DFT results

Formula & Space group & Functional & ρλ along the worst axis [×10⁻¹⁶ Ω m²] \\
\hline
BaNi2P4 & Fddd & r²SCAN & 35.0 \\